Calculated properties

At the r2SCAN meta-GGA level, AlAsS3Se [P1] shows an electron effective mass of 0.71 electron masses.
According to r2SCAN meta-GGA, Cd2Hg2ZnS5 [I-4m2] has an electron effective mass of 0.11 electron masses.